We ran DFT-r2SCAN on the 10 non-hydroxyl O atoms (those within 4 Å of the defect) at interstitial H (charge -1; as a hydroxyl; nearest metals Zn at 2.3 Å, In at 2.6 Å, Zn at 2.9 Å, In at 2.9 Å and Ga at 2.9 Å) in InGaZnO4 in a low-density amorphous state at 5.53 g/cm³ (remark: not checked against measurements; a learned potential made the glass; metals trap two of the electrons, and in HSE06 such forms are almost never as stable as charge +1; without the cell's charged background, about 0.2 eV higher per unit of positive charge) and found that its mean initial-state O 1s core-level shift (CLS) in binding energy vs. the same atoms without the defect is -0.18 eV.